Simulation summary

We ran r²SCAN+rVV10 with HSE06 band edges on tetragonal SnO(001)/tetragonal SrMoO4(001) and found that its ΔEv (film relative to the substrate) is 3.77 eV and its ΔEc (film relative to the substrate) is -1.17 eV.